Task: estimate the r2SCAN result for the 119Sn Mössbauer spectrum of FeMg$_{30}$O$_{32}$Sn (P4/mmm).
Answer: Sn isomer shift relative to CaSnO$_3$ or SnO$_2$ 4.21 mm/s and electric quadrupole splitting at the tin nucleus 0.00 mm/s

Task: estimate the r2SCAN result for the 119Sn Mössbauer spectrum of Np2SnF11 (Ibam).
Answer: Sn isomer shift relative to CaSnO$_3$ or SnO$_2$ -0.45 mm/s, electric quadrupole splitting at the tin nucleus -0.47 mm/s, V$_{zz}$ at the Sn nucleus 5.62 ×10²¹ V/m² and EFG asymmetry parameter η at the Sn site 0.02

Task: estimate the r2SCAN result for the 119Sn Mössbauer spectrum of Zr4AlSn (I422).
Answer: Sn isomer shift relative to CaSnO$_3$ or SnO$_2$ 1.67 mm/s, electric quadrupole splitting at the tin nucleus -0.85 mm/s, V$_{zz}$ at the Sn nucleus 10.3 ×10²¹ V/m² and EFG asymmetry parameter η at the Sn site 0.00

Task: estimate the r2SCAN result for the 119Sn Mössbauer effect in BiSnF$_7$ (P2$_1$/c).
Answer: Sn isomer shift relative to CaSnO$_3$ or SnO$_2$ -0.33 mm/s, electric quadrupole splitting at the tin nucleus 0.09 mm/s, V$_{zz}$ at the Sn nucleus -1.09 ×10²¹ V/m² and EFG asymmetry parameter η at the Sn site 0.57